Calculated properties

According to SevenNet-0 (machine-learned potential), hexagonal Mn3Si (trimanganese silicide) (P63/mmc, #194) (remark: not the ground state) has a bulk modulus K of 143 GPa. At the GGA-PBEsol level, Hf4PbGeAs6 (I-42m) shows a bulk modulus K of 115 GPa. According to GGA-PBEsol, monoclinic ordered Sc0.5In0.25Al0.25N (P2/m, #10) has a bulk modulus K of 212 GPa. According to LDA, Ca2ZnTe3 (P-3m1) has a bulk modulus K of 52 GPa.